{"formula": "trigonal Cd₃Hg₂Zn₃S₈", "sg": "P3m1", "xc": "Stillinger-Weber (force field)", "remark": "without LO-TO splitting", "maximum zone-center phonon frequency (no LO-TO splitting) [1/cm]": 446}